DFT results

tetragonal TiAlN<sub>2</sub> in I4<sub>1</sub>/amd, tetragonal, one Cl atom captured by the Al monovacancy
functional: PBEsol on rescaled r2SCAN geometries
remark: not checked against measurements; the small cell strains the interstitial, raising its energy; the lone vacancy reconstructs, with one Ti atom moved from its own site to a site of Al
log₁₀ c<sub>v</sub> for 50% Cl trapping at 100 °C (c<sub>v</sub> in vacancies per host atom): -22.8
log₁₀ c<sub>v</sub> for 50% Cl trapping at 400 °C (c<sub>v</sub> in vacancies per host atom): -12.5
log₁₀ c<sub>v</sub> for 50% Cl trapping at 800 °C (c<sub>v</sub> in vacancies per host atom): -7.6